wurtzite gallium(III) nitride in P6$_{3}$mc, hexagonal, Si$_\text{Ga}$–Va$_\text{Ga}$, net spin 2 μB at charge 0 and 1 μB at charge -1 / HISS (remark: the spin is unsure) / mass-weighted displacement ΔQ between the charge states (0/-1): 1.78 amu^½ Å / largest displacement of an atom between the charge states (0/-1): 0.11 Å